Simulation summary

With PBE, we obtain for WIr3 (P6_3/mmc, no. 194) a calculated band gap of 0.00 eV.

Calculations on La2YbO4I (P4/mmm, no. 123) with the free ion's multiplets yield a free f ion's effective moment at 300 K of 4.5 μB.

Calculations on Mn4Ta2O9 (Cc, no. 9) with r²SCAN yield a formation energy of -2.50 eV/atom.

Calculations on Ni12Ga3Sn (P4/mmm, no. 123) with r²SCAN yield a density of 9.35 g/cm³, an energy above competing phases of 8 meV/atom, a cohesive energy of 4.46 eV/atom and a states at Fermi level of 0.56 per eV per atom.